Simulation summary

mBEEF run on CsNa2SbSe4 [I-42m], +1.6% uniaxial strain along [100], other dimensions held finished: hole effective mass mh* harmonically averaged over directions = 3.299 m₀, strain energy per atom = 0.972 meV atom⁻¹, longitudinal stress in uniaxial tension (+) or compression (−) = 0.604 GPa
DFT (PBEsol) run on PbMg₃SeTe₃ [Pmm2] finished: hole effective mass mh* harmonically averaged over directions = 0.701 m₀
rev-vdW-DF2 run on InS [P6₃/mmc], at 2 GPa finished: hole effective mass mh* harmonically averaged over directions = 0.221 m₀
optB86b-vdW run on O1-NiO₂, +3% axial strain along [0001] at fixed cross-section (remark: doubtful: it relaxed to a cell whose proportions differ from the given one's by over 8%) finished: hole effective mass mh* harmonically averaged over directions = 3.479 m₀, strain energy per atom = 0.573 meV atom⁻¹, longitudinal stress in uniaxial tension (+) or compression (−) = 1.068 GPa
r2SCAN+D3(BJ) run on Cu₃NO₄ [P3̄m1] (remark: doubtful: the gap is so narrow that the bands may be inverted) finished: hole effective mass mh* harmonically averaged over directions = 2.804 m₀
r2SCAN meta-GGA run on Hg₂Zn₅S₇ [I4̄m2], -3% equibiaxial strain in (001), other strain components zero finished: hole effective mass mh* harmonically averaged over directions = 0.439 m₀, strain energy per atom = 19.49 meV atom⁻¹, average of the two in-plane principal stresses (tension taken as positive) = -5.233 GPa
DFT (PBEsol) run on ordered AgAl₀.₅Ga₀.₅Te₂ [I4̄] finished: hole effective mass mh* harmonically averaged over directions = 0.159 m₀
DFT (PBEsol) run on Li6PO5Br [F-43m], +1.5% biaxial strain in the (001) plane (remark: doubtful) finished: hole effective mass mh* harmonically averaged over directions = 2.454 m₀
r2SCAN meta-GGA run on ordered Mg₀.₅Cd₀.₂₅Zn₀.₂₅Te [Pm] finished: hole effective mass mh* harmonically averaged over directions = 0.324 m₀
r2SCAN meta-GGA run on SrCdS2O8 [R-3], on the lattice of SrMgS2O8 (remark: doubtful) finished: hole effective mass mh* harmonically averaged over directions = 2.845 m₀
SCAN run on Sn₂ZrPbO₆ [P4mm], at 5 GPa finished: hole effective mass mh* harmonically averaged over directions = 0.730 m₀
vdW-DF run on AsSI [P1̄] finished: hole effective mass mh* harmonically averaged over directions = 0.813 m₀
mBJ run on ordered Cd₀.₂Hg₀.₂Zn₀.₆Se [Imm2], (001) plane strained biaxially by +1% finished: hole effective mass mh* harmonically averaged over directions = 0.400 m₀
DFT (PBEsol) run on TaNbO₅ [Pm], (001) plane strained biaxially by +2.4% (remark: doubtful) finished: hole effective mass mh* harmonically averaged over directions = 2.230 m₀
r2SCAN meta-GGA run on CsCN₅O₂ [Cc] (remark: doubtful) finished: hole effective mass mh* harmonically averaged over directions = 8.276 m₀
DFT (PBEsol) run on Ba2SrTi3O9 [Amm2], -3% biaxial strain in the (010) plane finished: hole effective mass mh* harmonically averaged over directions = 1.149 m₀, strain energy per atom = 26.73 meV atom⁻¹, average of the two in-plane principal stresses (tension taken as positive) = -12.09 GPa
rev-vdW-DF2 run on SnBr₂ [Pnma], under uniaxial strain of +3% in the [001] direction (remark: doubtful) finished: hole effective mass mh* harmonically averaged over directions = 1.369 m₀
GLLB-SC run on Pb₅CdSeTe₅ [P3m1] finished: hole effective mass mh* harmonically averaged over directions = 0.272 m₀
rev-vdW-DF2 run on SbS₂ [C2/m], (001) plane strained biaxially by +1.5% finished: hole effective mass mh* harmonically averaged over directions = 0.321 m₀, strain energy per atom = 3.199 meV atom⁻¹, average of the two in-plane principal stresses (tension taken as positive) = 1.488 GPa
TASK run on CIAs [Pmmn] (remark: doubtful) finished: hole effective mass mh* harmonically averaged over directions = 2.031 m₀
r2SCAN meta-GGA run on SrNiSeO₆ [P312] finished: hole effective mass mh* harmonically averaged over directions = 2.823 m₀, polycrystalline shear modulus in the Voigt-Reuss-Hill approximation = 60.36 GPa, E_Hill = 155.3 GPa, C11 = 260.1 GPa, C12 = 100.8 GPa
AK13 run on MgCd₃Zn₂Se₆ [Cm], -1.5% equibiaxial strain in (001), other strain components zero finished: hole effective mass mh* harmonically averaged over directions = 0.594 m₀
SG4 run on ordered Cd₀.₆Zn₀.₄Te₀.₈Se₀.₂ [Cm], at 6 GPa finished: hole effective mass mh* harmonically averaged over directions = 0.180 m₀
DFT (PBEsol) run on NaBa₄Ta₃O₁₂ [Im3̄m] (remark: doubtful) finished: hole effective mass mh* harmonically averaged over directions = 3.296 m₀
AM05 run on LiCu₇O₄ [C2/m] finished: hole effective mass mh* harmonically averaged over directions = 0.473 m₀
vdW-DF run on CuAgSc₂S₃Te [Cm], using the CuAgAl₂S₃Te cell parameters finished: hole effective mass mh* harmonically averaged over directions = 0.980 m₀
WC run on cassiterite (SnO₂), (100) plane strained biaxially by -3% finished: hole effective mass mh* harmonically averaged over directions = 1.969 m₀, strain energy per atom = 14.29 meV atom⁻¹, average of the two in-plane principal stresses (tension taken as positive) = -6.140 GPa
DFT-LDA run on WSSe [P-6m2], +1% biaxial strain in the (0001) plane, other dimensions held finished: hole effective mass mh* harmonically averaged over directions = 0.718 m₀
DFT (PBEsol) run on Cs₂UO₂Cl₄ [C2/m] (remark: doubtful) finished: hole effective mass mh* harmonically averaged over directions = 9.017 m₀
r2SCAN+D3(BJ) run on K₂HgSiSSe₃ [Cm] (remark: doubtful) finished: hole effective mass mh* harmonically averaged over directions = 1.170 m₀
rev-vdW-DF2 run on MgCN2 [C2/m] finished: hole effective mass mh* harmonically averaged over directions = 1.191 m₀
r2SCAN meta-GGA run on ordered Si₀.₃₇₅Ge₀.₆₂₅O₂ [P1], at 1.5 GPa finished: hole effective mass mh* harmonically averaged over directions = 3.730 m₀